{"compound": "near-interface V_O, amorphous HfO2 on 1L WSe2", "system": "3.2 Å into the amorphous HfO2 from interface 1, total charge +1, reaction: H in the O vacancy → the vacancy + H on a nearby anion", "method": "r²SCAN+rVV10 + transition-state theory with a kT/h prefactor", "remark": "one path at one site in one model; an end point may not be fully relaxed; not checked against measurements", "log10(kf/s⁻¹) with zero-point energy correction at 125 °C": -13.0, "log10(kf/s⁻¹) with zero-point energy correction at 400 °C": -2.2}
{"compound": "near-interface V_O, a-Al2O3 on bixbyite In2O3(001)", "system": "1.9 Å into the amorphous Al2O3 from interface 1, total charge +2, reaction: H in the O vacancy + H on a nearby anion → the vacancy + H2", "method": "HISS + transition-state theory with a kT/h prefactor", "remark": "one path at one site in one model; not checked against measurements", "log10(kf/s⁻¹) with zero-point energy correction at 125 °C": -9.1, "log10(kf/s⁻¹) with zero-point energy correction at 400 °C": 0.1, "log10 of the backward rate constant in s⁻¹, including ZPE correction, at 125 °C": 4.6, "log10 of the backward rate constant in s⁻¹, including ZPE correction, at 400 °C": 8.2}
{"compound": "threefold-coordinated Si with two C and one N neighbours and an unpaired dangling bond, near the nitrided SiO2/4H-SiC(11-20) interface", "system": "0.6 Å into the 4H-SiC from interface 2, total charge 0, reaction: Si• + NH3 → Si-NH2 + H", "method": "HSE06 + transition-state theory with a kT/h prefactor", "remark": "one path at one site in one model; the bonds that change differ from those named; an end point may not be fully relaxed; not checked against measurements", "log10(kf/s⁻¹) with zero-point energy correction at 125 °C": -7.0, "log10(kf/s⁻¹) with zero-point energy correction at 400 °C": 1.3, "log10 of the backward rate constant in s⁻¹, including ZPE correction, at 125 °C": 4.9, "log10 of the backward rate constant in s⁻¹, including ZPE correction, at 400 °C": 8.4}
{"compound": "a Si dangling bond (backed by two Si and one O) near the interface of HfO2/SiO2 on Si(001)", "system": "0.5 Å into the Si from interface 4, the lower (001) face of Si against SiO2, total charge 0, reaction: Si-H → bare Si + H in a nearby bond", "method": "HISS + transition-state theory with a kT/h prefactor", "remark": "one path at one site in one model; the bonds that change differ from those named; the same calculation in HSE06 missed its lab check", "log10(kf/s⁻¹) with zero-point energy correction at 125 °C": -26.0, "log10(kf/s⁻¹) with zero-point energy correction at 400 °C": -9.9, "log10 of the backward rate constant in s⁻¹, including ZPE correction, at 125 °C": 0.2, "log10 of the backward rate constant in s⁻¹, including ZPE correction, at 400 °C": 5.6}
{"compound": "an O vacancy near the interface of amorphous La2O3 on amorphous SiO2", "system": "1.8 Å into the amorphous La2O3 from interface 1, total charge 0, reaction: the O vacancy + H2 → 2 H on its cations", "method": "HISS + transition-state theory with a kT/h prefactor", "remark": "one path at one site in one model; a lower spin state wasn't relaxed; not checked against measurements", "log10(kf/s⁻¹) with zero-point energy correction at 125 °C": 10.4, "log10(kf/s⁻¹) with zero-point energy correction at 400 °C": 11.7}
{"compound": "an O vacancy near the interface of SiO2 on the polar faces of Al0.25Ga0.75N", "system": "1.0 Å into the amorphous SiO2 from interface 1, the metal face, (0001), of Al0.25Ga0.75N against SiO2, total charge 0, reaction: the O vacancy + H2 → 2 H on its cations", "method": "r²SCAN+rVV10 + transition-state theory with a kT/h prefactor", "remark": "one path at one site in one model; the reactants have a lower arrangement; not checked against measurements", "log10(kf/s⁻¹) with zero-point energy correction at 125 °C": 8.3, "log10(kf/s⁻¹) with zero-point energy correction at 400 °C": 10.4}
{"compound": "Ga dangling bond (two As and one O neighbours) near the interface of Al2O3 on Ga-terminated GaAs(001)", "system": "0.8 Å into the GaAs from interface 1, the upper cation-terminated (001) face of GaAs against Al2O3, total charge 0, reaction: Ga• + H2O → Ga-OH + H", "method": "LC-ωPBE + transition-state theory with a kT/h prefactor", "remark": "one path at one site in one model; the released atom ends up bonded, not free; an end point may not be fully relaxed; more than one step, with one saddle converged; not checked against measurements", "log10(kf/s⁻¹) with zero-point energy correction at 125 °C": 2.3, "log10(kf/s⁻¹) with zero-point energy correction at 400 °C": 6.9}
{"compound": "O dangling bond (backed by three Hf) near the interface of amorphous HfO2 on monolayer MoS2", "system": "1.8 Å into the amorphous HfO2 from interface 1, total charge 0, reaction: O-H + H′2 → O-H′ + HH′", "method": "HISS + transition-state theory with a kT/h prefactor", "remark": "one path at one site in one model; not checked against measurements", "log10(kf/s⁻¹) with zero-point energy correction at 125 °C": 0.5, "log10(kf/s⁻¹) with zero-point energy correction at 400 °C": 5.8, "log10 of the backward rate constant in s⁻¹, including ZPE correction, at 125 °C": 2.1, "log10 of the backward rate constant in s⁻¹, including ZPE correction, at 400 °C": 6.7}
{"compound": "regular Al-O bond near the a-Al2O3/a-In3GaZn2O8 interface", "system": "2.8 Å into the amorphous Al2O3 from interface 2, total charge 0, reaction: Al-O + H2O → Al-OH + H-O", "method": "r²SCAN + transition-state theory with a kT/h prefactor", "remark": "one path at one site in one model; the bonds that change differ from those named; may include a change elsewhere in the stack; not checked against measurements", "log10(kf/s⁻¹) with zero-point energy correction at 125 °C": 7.8, "log10(kf/s⁻¹) with zero-point energy correction at 400 °C": 10.1}
{"compound": "interfacial Ge dangling bond (O₂Ge back-bonds) at the Ge(001)/GeO2 interface, structural model 2", "system": "1.1 Å into the amorphous GeO2 from interface 1, total charge 0, reaction: Ge• + H2 → Ge-H + H", "method": "r²SCAN+rVV10 + transition-state theory with a kT/h prefactor", "remark": "one path at one site in one model; not checked against measurements", "log10(kf/s⁻¹) with zero-point energy correction at 125 °C": -2.4, "log10(kf/s⁻¹) with zero-point energy correction at 400 °C": 4.1}
{"compound": "an Al dangling bond (backed by three N) near the interface of Si3N4 on the polar faces of Al0.25Ga0.75N", "system": "0.7 Å into the Al0.25Ga0.75N from interface 1, the metal face, (0001), of Al0.25Ga0.75N against Si3N4, total charge 0, reaction: Al• + H2 → Al-H + H", "method": "LC-ωPBE + transition-state theory with a kT/h prefactor", "remark": "one path at one site in one model; the H2 is bound to the site; the released atom ends up bonded, not free; not checked against measurements", "log10(kf/s⁻¹) with zero-point energy correction at 125 °C": 7.4, "log10(kf/s⁻¹) with zero-point energy correction at 400 °C": 9.9, "log10 of the backward rate constant in s⁻¹, including ZPE correction, at 125 °C": -0.6, "log10 of the backward rate constant in s⁻¹, including ZPE correction, at 400 °C": 5.2}
{"compound": "V_O near the interface of orthorhombic Hf0.5Zr0.5O2 with its (100) face on amorphous SiO2", "system": "3.0 Å into the orthorhombic Hf0.5Zr0.5O2 from interface 1, total charge +1, reaction: H in the O vacancy → the vacancy + H on a nearby anion", "method": "HSE06 + transition-state theory with a kT/h prefactor", "remark": "one path at one site in one model; not checked against measurements", "log10(kf/s⁻¹) with zero-point energy correction at 125 °C": -25.1, "log10(kf/s⁻¹) with zero-point energy correction at 400 °C": -9.3, "log10 of the backward rate constant in s⁻¹, including ZPE correction, at 125 °C": -1.0, "log10 of the backward rate constant in s⁻¹, including ZPE correction, at 400 °C": 4.9}
{"compound": "O vacancy in the vicinity of the a-InGaZnO4/a-SiO2 interface (model no. 2)", "system": "0.5 Å into the amorphous InGaZnO4 from interface 1, total charge +2, reaction: H in the O vacancy + H on a nearby anion → the vacancy + H2", "method": "HISS + transition-state theory with a kT/h prefactor", "remark": "one path at one site in one model; an end point may not be fully relaxed; the reactants have a lower arrangement; not checked against measurements", "log10(kf/s⁻¹) with zero-point energy correction at 125 °C": 1.5, "log10(kf/s⁻¹) with zero-point energy correction at 400 °C": 6.4}
{"compound": "N vacancy in the near-interface region of Si3N4 on polar-face GaN", "system": "0.8 Å into the GaN from interface 2, the N face, (000-1), of GaN against Si3N4, total charge +2, reaction: H in the N vacancy → the vacancy + H on a nearby anion", "method": "HISS + transition-state theory with a kT/h prefactor", "remark": "one path at one site in one model; not checked against measurements", "log10(kf/s⁻¹) with zero-point energy correction at 125 °C": -13.1, "log10(kf/s⁻¹) with zero-point energy correction at 400 °C": -2.2, "log10 of the backward rate constant in s⁻¹, including ZPE correction, at 125 °C": -32.1, "log10 of the backward rate constant in s⁻¹, including ZPE correction, at 400 °C": -13.5}
{"compound": "SiO2 on biaxially strained Si0.75Ge0.25(001) (in-plane lattice constant of Si)", "system": "Si dangling bond (backed by two Si and one Ge, a model of the Pb1 centre) near the interface, 1.0 Å into the Si0.75Ge0.25 from interface 1, total charge 0, reaction: Si-H + H′2 → Si-H′ + HH′", "method": "HISS + transition-state theory with a kT/h prefactor", "remark": "one path at one site in one model; the same calculation in HSE06 missed its lab check", "log10(kf/s⁻¹) with zero-point energy correction at 125 °C": -22.4, "log10(kf/s⁻¹) with zero-point energy correction at 400 °C": -7.7, "log10 of the backward rate constant in s⁻¹, including ZPE correction, at 125 °C": -24.5, "log10 of the backward rate constant in s⁻¹, including ZPE correction, at 400 °C": -9.0}
{"compound": "an O vacancy near the interface of HfO2/SiO2 on Si0.75Ge0.25(001) strained to Si", "system": "0.3 Å into the Si0.75Ge0.25 from interface 1, the upper (001) face of Si0.75Ge0.25 against SiO2, total charge 0, reaction: Si-Si + HF → Si-F + H-Si", "method": "HISS + transition-state theory with a kT/h prefactor", "remark": "one path at one site in one model; not checked against measurements", "log10(kf/s⁻¹) with zero-point energy correction at 125 °C": -3.0, "log10(kf/s⁻¹) with zero-point energy correction at 400 °C": 3.7, "log10 of the backward rate constant in s⁻¹, including ZPE correction, at 125 °C": -10.3, "log10 of the backward rate constant in s⁻¹, including ZPE correction, at 400 °C": -0.6}
{"compound": "a regular Si-Si bond near the interface of nitrided SiO2 on Si(001)", "system": "1.2 Å into the Si from interface 1, total charge 0, reaction: Si-Si + HCl → Si-Cl + H-Si", "method": "r²SCAN+rVV10 + transition-state theory with a kT/h prefactor", "remark": "one path at one site in one model; a route with other bond changes is lower; more than one step, with one saddle converged; not checked against measurements", "log10(kf/s⁻¹) with zero-point energy correction at 125 °C": -6.2, "log10(kf/s⁻¹) with zero-point energy correction at 400 °C": 1.8, "log10 of the backward rate constant in s⁻¹, including ZPE correction, at 125 °C": -6.8, "log10 of the backward rate constant in s⁻¹, including ZPE correction, at 400 °C": 1.5}
{"compound": "an O vacancy near the interface of amorphous HfO2 on amorphous InGaZn4O7", "system": "2.9 Å into the amorphous InGaZn4O7 from interface 2, total charge +1, reaction: H in the O vacancy → the vacancy + H on a nearby anion", "method": "HISS + transition-state theory with a kT/h prefactor", "remark": "one path at one site in one model; an end point may not be fully relaxed; may include a change elsewhere in the stack; more than one step, with one saddle converged; not checked against measurements", "log10(kf/s⁻¹) with zero-point energy correction at 125 °C": -2.7, "log10(kf/s⁻¹) with zero-point energy correction at 400 °C": 3.9, "log10 of the backward rate constant in s⁻¹, including ZPE correction, at 125 °C": 5.1, "log10 of the backward rate constant in s⁻¹, including ZPE correction, at 400 °C": 8.5}
{"compound": "a Si dangling bond (backed by two N and one O) near the interface of Si4O5N2 on Si(001)", "system": "1.9 Å into the amorphous Si4O5N2 from interface 1, total charge 0, reaction: Si-H + HCl → Si-Cl + H2", "method": "HISS + transition-state theory with a kT/h prefactor", "remark": "one path at one site in one model; not checked against measurements", "log10(kf/s⁻¹) with zero-point energy correction at 125 °C": -12.1, "log10(kf/s⁻¹) with zero-point energy correction at 400 °C": -1.7, "log10 of the backward rate constant in s⁻¹, including ZPE correction, at 125 °C": -16.7, "log10 of the backward rate constant in s⁻¹, including ZPE correction, at 400 °C": -4.4}
{"compound": "near-interface regular oxygen atom, a-HfO2 on a-In2O3", "system": "0.7 Å into the amorphous HfO2 from interface 2, total charge +1, reaction: O-H → H on another O, sought towards the channel's middle", "method": "r²SCAN + transition-state theory with a kT/h prefactor", "remark": "one path at one site in one model; not checked against measurements", "log10(kf/s⁻¹) with zero-point energy correction at 125 °C": 3.9, "log10(kf/s⁻¹) with zero-point energy correction at 400 °C": 7.8, "log10 of the backward rate constant in s⁻¹, including ZPE correction, at 125 °C": 1.5, "log10 of the backward rate constant in s⁻¹, including ZPE correction, at 400 °C": 6.4}
{"compound": "O vacancy in the interfacial region between an amorphous Al2O3 film and the ZnO(11-20) substrate", "system": "0.5 Å into the ZnO from interface 1, total charge 0, reaction: the O vacancy + H2 → 2 H on its cations", "method": "r²SCAN+rVV10 + transition-state theory with a kT/h prefactor", "remark": "one path at one site in one model; the H2 is bound to the site; not checked against measurements", "log10(kf/s⁻¹) with zero-point energy correction at 125 °C": 5.5, "log10(kf/s⁻¹) with zero-point energy correction at 400 °C": 8.8, "log10 of the backward rate constant in s⁻¹, including ZPE correction, at 125 °C": -3.8, "log10 of the backward rate constant in s⁻¹, including ZPE correction, at 400 °C": 3.3}
{"compound": "near-interface O vacancy in Al2O3/Si(001)", "system": "0.2 Å into the amorphous Al2O3 from interface 1, the upper (001) face of Si against Al2O3, total charge +1, reaction: H in the O vacancy → the vacancy + H on a nearby anion", "method": "HISS + transition-state theory with a kT/h prefactor", "remark": "one path at one site in one model; more than one step, with one saddle converged; not checked against measurements", "log10(kf/s⁻¹) with zero-point energy correction at 125 °C": -13.8, "log10(kf/s⁻¹) with zero-point energy correction at 400 °C": -2.7, "log10 of the backward rate constant in s⁻¹, including ZPE correction, at 125 °C": -12.1, "log10 of the backward rate constant in s⁻¹, including ZPE correction, at 400 °C": -1.7}
{"compound": "trivalent Si (one dangling bond, neighbors Ge, O and Si) near the interface between SiO2 and (001)-oriented Si0.5Ge0.5 epitaxially strained to Si", "system": "0.7 Å into the Si0.5Ge0.5 from interface 2, total charge 0, reaction: Si-H → bare Si + H in a nearby bond", "method": "HSE06 + transition-state theory with a kT/h prefactor", "remark": "one path at one site in one model; this method missed its lab check", "log10(kf/s⁻¹) with zero-point energy correction at 125 °C": -23.4, "log10(kf/s⁻¹) with zero-point energy correction at 400 °C": -8.3, "log10 of the backward rate constant in s⁻¹, including ZPE correction, at 125 °C": 3.9, "log10 of the backward rate constant in s⁻¹, including ZPE correction, at 400 °C": 7.8}
{"compound": "V_O near the a-Al2O3/β-Ga2O3(-201) interface", "system": "1.4 Å into the amorphous Al2O3 from interface 1, total charge +1, reaction: H in the O vacancy → the vacancy + H on a nearby anion", "method": "HSE06 + transition-state theory with a kT/h prefactor", "remark": "one path at one site in one model; not checked against measurements", "log10(kf/s⁻¹) with zero-point energy correction at 125 °C": -22.3, "log10(kf/s⁻¹) with zero-point energy correction at 400 °C": -7.7}
{"compound": "vacant O site near the boundary between non-crystalline HfO2 and non-crystalline In3GaZn2O8", "system": "6.3 Å into the amorphous In3GaZn2O8 from interface 2, total charge 0, reaction: the O vacancy + H2 → 2 H on its cations", "method": "HSE06 + transition-state theory with a kT/h prefactor", "remark": "one path at one site in one model; may include a change elsewhere in the stack; not checked against measurements", "log10(kf/s⁻¹) with zero-point energy correction at 125 °C": 4.5, "log10(kf/s⁻¹) with zero-point energy correction at 400 °C": 8.2, "log10 of the backward rate constant in s⁻¹, including ZPE correction, at 125 °C": -0.1, "log10 of the backward rate constant in s⁻¹, including ZPE correction, at 400 °C": 5.5}
{"compound": "Si2=N• dangling bond near the Si3N4/Si(001) interface", "system": "3.3 Å into the amorphous Si3N4 from interface 1, total charge 0, reaction: N-H + H′2 → N-H′ + HH′", "method": "r²SCAN+rVV10 + transition-state theory with a kT/h prefactor", "remark": "one path at one site in one model; not checked against measurements", "log10(kf/s⁻¹) with zero-point energy correction at 125 °C": -22.0, "log10(kf/s⁻¹) with zero-point energy correction at 400 °C": -7.5, "log10 of the backward rate constant in s⁻¹, including ZPE correction, at 125 °C": -26.2, "log10 of the backward rate constant in s⁻¹, including ZPE correction, at 400 °C": -10.0}
{"compound": "vacant O site near the boundary between non-crystalline Al2O3 and non-crystalline InGaZnO4", "system": "6.6 Å into the amorphous InGaZnO4 from interface 2, total charge +2, reaction: H in the O vacancy + H on a nearby anion → the vacancy + H2", "method": "HSE06 + transition-state theory with a kT/h prefactor", "remark": "one path at one site in one model; the reactants have a lower arrangement; not checked against measurements", "log10(kf/s⁻¹) with zero-point energy correction at 125 °C": 10.3, "log10(kf/s⁻¹) with zero-point energy correction at 400 °C": 11.6}
{"compound": "Si(001)/Si2N2O interface", "system": "Si dangling bond (backed by three Si, a centre of the Pb family) near the interface, 0.8 Å into the Si from interface 1, total charge 0, reaction: Si• + H2 → Si-H + H", "method": "HSE06 + transition-state theory with a kT/h prefactor", "remark": "one path at one site in one model; the released atom ends up bonded, not free; an end point may not be fully relaxed; this method missed its lab check", "log10(kf/s⁻¹) with zero-point energy correction at 125 °C": 2.6, "log10(kf/s⁻¹) with zero-point energy correction at 400 °C": 7.0}
{"compound": "an In dangling bond (backed by two P and one O) near the interface of HfO2 on In-terminated InP(001)", "system": "0.9 Å into the InP from interface 2, the lower cation-terminated (001) face of InP against HfO2, total charge 0, reaction: In• + H2 → In-H + H", "method": "LC-ωPBE + transition-state theory with a kT/h prefactor", "remark": "one path at one site in one model; the dangling bond's spin starts on another atom; the released atom ends up bonded, not free; not checked against measurements", "log10(kf/s⁻¹) with zero-point energy correction at 125 °C": -10.3, "log10(kf/s⁻¹) with zero-point energy correction at 400 °C": -0.6, "log10 of the backward rate constant in s⁻¹, including ZPE correction, at 125 °C": 0.3, "log10 of the backward rate constant in s⁻¹, including ZPE correction, at 400 °C": 5.7}
{"compound": "an O vacancy near the interface of amorphous Al2O3 on amorphous InGaZn4O7", "system": "5.1 Å into the amorphous Al2O3 from interface 2, total charge +1, reaction: H in the O vacancy → the vacancy + H on a nearby anion", "method": "HSE06 + transition-state theory with a kT/h prefactor", "remark": "one path at one site in one model; may include a change elsewhere in the stack; not checked against measurements", "log10(kf/s⁻¹) with zero-point energy correction at 125 °C": -17.4, "log10(kf/s⁻¹) with zero-point energy correction at 400 °C": -4.8, "log10 of the backward rate constant in s⁻¹, including ZPE correction, at 125 °C": 1.5, "log10 of the backward rate constant in s⁻¹, including ZPE correction, at 400 °C": 6.4}
{"compound": "vacant O site near the boundary between non-crystalline Al2O3 and non-crystalline SiO2", "system": "2.1 Å into the amorphous Al2O3 from interface 1, total charge +1, reaction: H in the O vacancy → the vacancy + H on a nearby anion", "method": "r²SCAN + transition-state theory with a kT/h prefactor", "remark": "one path at one site in one model; not checked against measurements", "log10(kf/s⁻¹) with zero-point energy correction at 125 °C": -24.2, "log10(kf/s⁻¹) with zero-point energy correction at 400 °C": -8.8}
{"compound": "vacant O site near the boundary between non-crystalline HfO2 and non-crystalline SiO2", "system": "1.5 Å into the amorphous SiO2 from interface 1, total charge +2, reaction: H in the O vacancy + H on a nearby anion → the vacancy + H2", "method": "HSE06 + transition-state theory with a kT/h prefactor", "remark": "one path at one site in one model; more than one step, with one saddle converged; the reactants have a lower arrangement; not checked against measurements", "log10(kf/s⁻¹) with zero-point energy correction at 125 °C": -0.4, "log10(kf/s⁻¹) with zero-point energy correction at 400 °C": 5.2}